DFT results

crystal, space group, functional, mean Bader charge (Sr) [e], mean Bader charge (Pu) [e], mean Bader charge (O) [e]
strontium plutonium oxide Sr6PuO8, Fm-3m, r2SCAN+U, 1.56, 2.29, -1.45